Crystal; Space group; System; Functional; Largest atomic shift in the host crystal [Å]
Ta3Mo intermetallic; Immm, no. 71; neutral Vac_Ta (site 1 of 2), 36-site supercell; r2SCAN meta-GGA; 0.096